Simulation summary

With optB88-vdW, we obtain for HfSnSe4 (P-3m1) (-0.8% biaxial strain in the (0001) plane) a conduction-band effective mass of 0.36 m_e.

Calculations on tetragonal ordered Zr0.5Hf0.5O2 (I-4m2) (+1.5% equibiaxial strain in (001)) with DFT-PBEsol yield a conduction-band effective mass of 0.61 m_e.

Calculations on Pb3ZrSn2O9 (Pmm2) (+1% biaxial strain in the (001) plane, other dimensions held) with DFT-r2SCAN yield a conduction-band effective mass of 0.39 m_e.

Calculations on monoclinic C1 O4 Sn1 (Cc) with DFT-PBE yield a conduction-band effective mass of 0.59 m_e.

Calculations on rhombohedral As3 Cs1 Hg1 O6 (R3) (+2% equibiaxial strain in (0001)) with TPSS (remark: doubtful) yield a conduction-band effective mass of 1.13 m_e.

Calculations on cubic K2SiF6 with DFT (LDA) yield a conduction-band effective mass of 0.54 m_e.

Calculations on trigonal ordered In0.5Sc0.5N (P3m1) (+2% biaxial strain in (0001), no Poisson relaxation) with DFT-PBEsol yield a conduction-band effective mass of 0.19 m_e.

With DFT-PBEsol, we obtain for tetragonal Br3 Cl3 Ge2 Rb2 (P-4m2) a conduction-band effective mass of 0.08 m_e.

Calculations on monoclinic Ca1 Cd2 Cl8 Mg1 (P2/m) with optB88-vdW yield a conduction-band effective mass of 0.45 m_e.

With DFT-PBEsol, we obtain for cubic Ba2 O6 Pb1 Zr1 (Fm-3m) a conduction-band effective mass of 0.35 m_e.

Calculations on AlIn2GaAs4 (P-42m) (+1.6% uniaxial strain along [001]) with DFT-r2SCAN yield a conduction-band effective mass of 0.05 m_e.

With rev-vdW-DF2, we obtain for h-BN (P63/mmc) (+3% biaxial strain in (0001), no Poisson relaxation) a conduction-band effective mass of 0.51 m_e.